First-principles data

According to r2SCAN, a neutral Mo-site vacancy in tetragonal barium calcium molybdenum oxide (Ba<sub>2</sub>CaMoO<sub>6</sub>) (space group I4/m) (40-atom host supercell) has a net spin magnetization integrated over the cell of 6 μ_B and a highest spin moment of any atom of 0.827 μ_B.

According to RPBE, Pb incorporated on the Al sublattice in AlMn<sub>2</sub>B<sub>2</sub> MAB phase (space group Cmmm) (20% Pb doping) has an electronic DOS in a window of about ±0.4 eV centered on the Fermi energy of 0.593 states/eV per atom, a spin polarization around the Fermi energy of 13.45 %, a net spin magnetization integrated over the cell of 4.59 μ_B and a highest spin moment of any atom of 0.524 μ_B.

At the PBEsol level, the (11-20) surface of Ge3C (space group P-6m2) (3.6 Å film) shows a surface energy σ of 0.31 J m-2.

At the MACE-MPA-0 (machine-learned potential) level, the rhombohedral TaLi<sub>2</sub>SbO<sub>6</sub>(11-20) surface (space group R-3) (7.8 Å thick) shows a surface energy σ of 1.17 J m-2.

According to r2SCAN, a neutral In interstitial in InAlO3 (space group R3m) (35-atom cell, from the pure elements) (remark: doubtful: it includes the strain energy of another functional's geometry) has a formation energy E<sub>f</sub> of 5.07 eV.

At the BLYP level, the (001) face of cubic zirconium antimonide (ZrSb) (space group P2<sub>1</sub>3) (8.4 Å thick) shows an electronic DOS in a window of about ±0.4 eV centered on the Fermi energy of 0.642 states/eV per atom.

At the PBE level, the monoclinic MgSiO<sub>3</sub>(100) surface (space group C2/m) (12.6 Å thick) shows an ionization potential (IP) of 7.70 eV.

At the PBE level, the (11-20) surface of Al2PAs (space group R3m) (15.8 Å film) (remark: doubtful: it includes the strain energy of another functional's geometry) shows a surface energy σ of 0.81 J m-2.